Calculated properties

With GLLB-SC, we obtain for Al₂Mg₃P₄ (C2/c, No. 15) (under an applied pressure of 6 GPa) a mean electron effective mass of 0.41 electron masses.

In experiments on TiO2 (anatase, I41/amd), the electron mass is 1 m_e (smallest effective mass, slightly oxygen-deficient). Calculations on TiO₂ (titania) (P6₃/mmc, No. 194) with TASK yield a mean electron effective mass of 1.03 electron masses.

Calculations on Bi2PS2 (C2/m) with BLYP (remark: doubtful: the gap is so narrow that the bands may be inverted) yield a mean electron effective mass of 0.23 electron masses.

With r2SCAN+D3(BJ), we obtain for HfO3 (Cmcm) (-1% biaxial strain in the (010) plane) a mean electron effective mass of 0.93 electron masses.

With r2SCAN+D3(BJ), we obtain for C₂H₇N₃O₂ (P-1, No. 2) (under an applied pressure of 4 GPa) a mean electron effective mass of 2.81 electron masses.

Calculations on orthorhombic-I HfO2 (Pbca) with DFT (r2SCAN) yield a mean electron effective mass of 1.19 electron masses.

Calculations on C₆H₁₀F₆N₂Si (P2/c, No. 13) (under an applied pressure of 4 GPa) with DFT (LDA) yield a mean electron effective mass of 1.67 electron masses.

With DFT-PBEsol, we obtain for Y₂Si₂O₇ (yttrium pyrosilicate) (Fd-3m, No. 227) (uniaxial strain ε = +0.5% along [110]) (remark: doubtful) a mean electron effective mass of 1.23 electron masses.

Calculations on MoCa₂O₅ (C2, No. 5) with DFT-PBEsol yield a mean electron effective mass of 3.07 electron masses.

With LAK, we obtain for Zr₃HfO₈ (C222, No. 21) (lattice fixed to that of HfTi₃O₈) a mean electron effective mass of 0.53 electron masses.

Calculations on Hf2Pd2GaBi (P-4m2) with DFT-PBEsol (remark: doubtful: the gap is so narrow that the bands may be inverted) yield a mean electron effective mass of 0.36 electron masses.

With DFT-PBEsol, we obtain for H₂CdF₄ (C2/m, No. 12) (under an applied pressure of 2.5 GPa) a mean electron effective mass of 0.48 electron masses.

Calculations on CH3I (P21/c) with HSEsol yield a mean electron effective mass of 1.83 electron masses.

With GAM, we obtain for GeClBr (C2/m, No. 12) (under an applied pressure of 6 GPa) a mean electron effective mass of 0.42 electron masses.

Calculations on ZnSn₂Pb₃S₆ (C2/m, No. 12) with DFT (r2SCAN) yield a mean electron effective mass of 0.19 electron masses.

Calculations on TaNaO₂ (P6₃/mmc, No. 194) with DFT (r2SCAN) yield a mean electron effective mass of 1.10 electron masses.

Calculations on CAl₄Br₆O (R3m, No. 160) (lattice fixed to that of CAl₄Cl₆O) with rVV10 yield a mean electron effective mass of 0.95 electron masses.

With DFT-PBEsol, we obtain for Ca₂Sr₂Sb₂S (I4/mmm, No. 139) a mean electron effective mass of 0.24 electron masses.

When Bi2Se3 (R-3m) is measured, the electron mass is 0.155 m_e. With DFT (r2SCAN), we obtain for Bi₂Se₃ (bismuth(III) selenide) (P31c, No. 159) a mean electron effective mass of 0.25 electron masses.

With HISS, we obtain for C13H10N4O5 (C2) (-1.5% biaxial strain in the (010) plane) a mean electron effective mass of 3.22 electron masses.

Calculations on In₂NaBr₃ (C2/m, No. 12) (ordered C2 structure with 50% unlike-atom pairs) with DFT-PBEsol (remark: doubtful: it relaxed to a cell whose proportions differ from the given one's by over 8%) yield a mean electron effective mass of 0.37 electron masses.

Calculations on Cs₂Se₅ (C2/m, No. 12) with DFT (LDA) yield a mean electron effective mass of 0.27 electron masses.

With DFT (LDA), we obtain for Li3ClI2 (Imm2) a mean electron effective mass of 0.39 electron masses.

Calculations on alpha-Al₄SiC₄ (under an applied pressure of 3 GPa) with r2SCAN-L yield a mean electron effective mass of 0.34 electron masses.

With DFT-PBEsol, we obtain for Ga₂SiO₅ (Pnma, No. 62) (under an applied pressure of 6 GPa) a mean electron effective mass of 0.35 electron masses.

With DFT (r2SCAN), we obtain for Al₃Ga₅AsSb₇ (Pmm2, No. 25) a mean electron effective mass of 0.13 electron masses.

With rev-vdW-DF2, we obtain for NbOBr₂I (C2, No. 5) (remark: doubtful) a mean electron effective mass of 3.83 electron masses.

With hybrid DFT (HSE06), we obtain for Li₆AsBi (P-6m2, No. 187) a mean electron effective mass of 0.28 electron masses.

With DFT-PBEsol, we obtain for LaLuV2O8 (I-4m2) (-2.4% biaxial strain in the (100) plane, other dimensions held) a mean electron effective mass of 1.11 electron masses.

Calculations on HgAu₂SiS₃Se (Cm, No. 8) with DFT (r2SCAN) yield a mean electron effective mass of 0.40 electron masses.

Calculations on MgZn3O4 (Pmc21) with DFT (r2SCAN) yield a mean electron effective mass of 0.25 electron masses.

With DFT-PBEsol, we obtain for RuAsS (P21) (remark: doubtful) a mean electron effective mass of 1.84 electron masses.